Computed values

CoCrS2Br2, sheet, +2% uniaxial strain along a shortest lattice vector by LDA → electron affinity (EA) 5.71 eV